Calculated properties

B3LYP-D4/C-PCM gives the second transition state in the aqueous cleavage of the Si-N bond of Si(OSiH3)3-NHSiH3 (a cluster model of silicon oxynitride) by water (helped by NH3) (3 further explicit waters, etchant at 1 mol/L, associative path; at this point: H transfer) a Si–N distance to the leaving group of 1.724 Å and an imaginary frequency magnitude of 431 cm⁻¹.